Calculations on In_Si in niobium disilicide (NbSi2) in P6222, No. 180 (rich limits from the elemental reference phases or the onset of spontaneous vacancy formation, neglecting secondary compound phases) with optB86b-vdW on r²SCAN geometries (remark: not checked against measurements) yield a solution energy of In under Nb-rich conditions, relative to bulk In of 0.97 eV and a solution energy of In under Si-rich conditions, relative to bulk In of 1.77 eV.

With DD-PBE0 on r²SCAN geometries, we obtain for interstitial Ag in amorphous Al3O3N (defect charge +1, E_F at mid-gap, mean over cells (lowest-energy site in each)) (remark: not checked against measurements; a learned potential made the glass) a solution energy relative to an isolated Ag atom of -0.98 eV.

Calculations on an extra Ag atom in amorphous SiO2 with one OH group to six Si (charge +1, Fermi level at mid-gap, mean over cells' lowest sites) with r²SCAN+rVV10 on r²SCAN geometries (remark: not checked against measurements; the glass is a bond-switching model) yield a solution energy relative to bulk Ag of 1.20 eV and a solution energy relative to an isolated Ag atom of -1.97 eV.

Calculations on interstitial Ag in amorphous LaAlO3 (charge state q = 0, lowest-energy site per supercell, averaged over supercells) with DD-PBE0 on r²SCAN geometries (remark: not checked against measurements; a learned potential made the glass) yield a solution energy relative to an isolated Ag atom of 0.32 eV.